First-principles data

[r2SCAN] SrSi contact on 3C-SiC(001): interface energy per unit area = 1.76 J/m^2
[r2SCAN] MoAl₅ contact on α-Ga₂O₃(0001): interface energy per unit area = -3.74 J/m^2
[r2SCAN] MgRh contact on ZnO(0001): interface energy per unit area = -0.18 J/m^2
[r2SCAN] ScNi contact on ZnO(000-1): interface energy per unit area = -3.97 J/m^2